Computed values

1. low-density non-crystalline InGaZnO4 (mass density 5.53 g/cm³), O atom (bonded to 1 In, 2 Ga and 1 Zn; 2.92 Å from the defect) at interstitial H (charge +1; as a hydroxyl; nearest metals Zn at 2.5 Å, Ga at 2.5 Å, Zn at 2.5 Å, Ga at 2.7 Å and Zn at 3.0 Å): r2SCAN meta-GGA (remark: not checked against measurements; a learned potential made the glass; without the cell's charged background, about 0.2 eV higher per unit of positive charge; with the core hole its sign may differ) O 1s BE shift (initial state only) vs. mean O BE of the defect-free film 1.36 eV, O 1s binding energy shift without final-state effects, relative to the same atom in the absence of the defect 0.21 eV